First-principles data

rev-vdW-DF2 gives the reaction BH3* + Cl* → BH2* + HCl* on Mo(110) precovered with 8.9 Cl per nm² (1.12 nm² cell) a B-H distance in the transition state (breaking bond) of 1.73 Å, a H-Cl distance in the transition state (forming bond) of 1.58 Å, a magnitude of the transition state's imaginary frequency (rigid slab) of 844 cm-1, a net Bader charge on the adsorbate in the transition state of -0.95 e and a zero-point correction to the forward barrier of -0.14 eV.
rev-vdW-DF2 gives *BH2N(C(CH3)(NCH3))(CH3) → *BHN(C(CH3)(NCH3))(CH3) + *H over Ni(111) a B-H distance in the transition state (breaking bond) of 1.80 Å, a magnitude of the transition state's imaginary frequency (rigid slab) of 637 cm-1, a net Bader charge on the adsorbate in the transition state of -0.16 e and a zero-point correction to the forward barrier of -0.11 eV.
rev-vdW-DF2 gives H transfer to the surface, BHOC(CF3)(CHC(CF3)(O))* → BOC(CF3)(CHC(CF3)(O))* + H*, on Cu(111) a B-H distance in the transition state (breaking bond) of 1.79 Å, a magnitude of the transition state's imaginary frequency (rigid slab) of 651 cm-1, a net Bader charge on the adsorbate in the transition state of -0.45 e and a zero-point correction to the forward barrier of -0.07 eV.
rev-vdW-DF2 predicts that the dissociation of adsorbed BH into adsorbed B and H on W(110) has a B-H distance in the transition state (breaking bond) of 1.79 Å, a magnitude of the transition state's imaginary frequency (rigid slab) of 797 cm-1, a net Bader charge on the adsorbate in the transition state of -0.94 e and a zero-point correction to the forward barrier of -0.06 eV.
rev-vdW-DF2 gives BHCl* → BCl* + H* on Rh(111) (remark: the saddle is mainly another motion than the bond's breaking) a B-H distance in the transition state (breaking bond) of 1.22 Å, a magnitude of the transition state's imaginary frequency (rigid slab) of 119 cm-1, a net Bader charge on the adsorbate in the transition state of -0.02 e and a zero-point correction to the forward barrier of -0.03 eV.